Ba2Np3S8 (C2/m) was studied in r2SCAN+rVV10 shifted to the HSE06 gap, where its refractive index n (λ → ∞) equals 2.31, its electronic part of the relative permittivity (εel) equals 5.32, its index of refraction n for 589 nm light equals 2.58, its Δn(λ → ∞) equals 0.214, its birefringence Δn at 589 nm equals 0.417 and its direct absorption onset at α = 1 μm⁻¹ equals 2.28 eV.

Within DFT-r2SCAN, HfCoGa (P-62m, No. 189) is found to have an elastic stiffness C11 of 261 GPa, an elastic stiffness C12 of 94.8 GPa, an elastic stiffness C13 of 124 GPa, an elastic stiffness C33 of 197 GPa and an elastic stiffness C44 of 106 GPa.

Within DFT-r2SCAN, osmium-189 Mössbauer spectra of U2OsC2 (I4/mmm, No. 139) is found to have an osmium isomer shift δIS (rel. to Ir-189 source) of -0.92 mm/s.

Within DFT-r2SCAN, Rh3Zn2Ge2 (R-3m, No. 166) is found to have an interband ε2 at 0.5 eV of 59, an interband ε2 at 0.75 eV of 25, an interband ε2 at 1 eV of 15, an interband ε2 at 1.25 eV of 12, an interband ε2 at 1.5 eV of 21 and an interband ε2 at 2 eV of 20.

HfZr2Cu3Al3 (Amm2, No. 38) was studied in DFT-r2SCAN, where its nearest-neighbour bond length d(Cu–Al) equals 2.51 Å, its nearest-neighbour bond length d(Hf–Cu) equals 2.72 Å and its nearest-neighbour bond length d(Zr–Cu) equals 2.74 Å.

K2MnHf3S8 (R3m, No. 160) was studied in r2SCAN+rVV10, where its electron mass m* in the basal (ab) plane equals 0.66 m_0 and its conduction-band effective mass along c equals 10 m_0.

Within DFT-r2SCAN, the 197Au Mössbauer spectrum of Sc2PdAu (Fm-3m) is found to have an Au quadrupole splitting of 0.00 mm/s.

Rb6Sn5I6F10 (C2/m) was studied in DFT-HSE06, where its calculated energy gap equals 2.15 eV.

Within r2SCAN+rVV10, Rb2K3NaCl6 (C2/m, No. 12) is found to have an atomic volume of 30.5 A^3/atom.

Within r2SCAN+U+rVV10, NiSn2F6 (P-3, No. 147) is found to have a total magnetic moment per atom of 0.00 μB per atom.

Within DFT-r2SCAN, SrGeTeO6 (P-31c, No. 163) is found to have an unsigned quadrupole coupling constant (QCC) of O of 6.24 MHz and a highest NQR transition frequency for O of 1.69 MHz.

Y3GeO7 (C2221, No. 20) was studied in DFT-r2SCAN, where its incompressibility equals 160 GPa.